First-principles data

Formula  Space group  Theory  Net magnetic moment [μB/atom]
trigonal VSSe  No. 156  MS-B86bl  0.3